| Compound | Case | Theory | Remark | Result |
|---|---|---|---|---|
| InGaZnO4 in the amorphous phase | O atom (neighbours Ga at 1.86 Å (which has 5 O), Ga at 1.88 Å (4 O), In at 2.31 Å (4 O), In at 2.42 Å (6 O); 3.77 Å from the defect) at an O vacancy (charge 0; the missing O was bonded to 3 In and 1 Zn; nearest metals In at 1.7 Å, Zn at 1.7 Å, In at 2.3 Å, In at 2.6 Å and Ga at 3.6 Å) | LAK on r²SCAN geometries | such values missed their lab check; a learned potential made the glass | ¹⁷O C_Q -1.38 MHz; asymmetry parameter η of the electric field gradient tensor 0.89 |
| α-cristobalite SiO2(101) with 4.9 single silanols per nm² | reaction O-H* + ZrCl4 → O-ZrCl3* + HCl (first ligand exchange), 1.63 nm² cell | RPBE//r²SCAN+rVV10 | not checked against measurements | adsorption energy before reaction (negative if bound) 0.19 eV; overall reaction energy, from separated reactants to separated products 0.43 eV; energy of reaction from isolated reactants to isolated products, at the best site identified 0.16 eV; reaction energy excluding product desorption (separated reactants to adsorbed products) 0.55 eV; energy needed to release the adsorbed product into the gas phase -0.12 eV |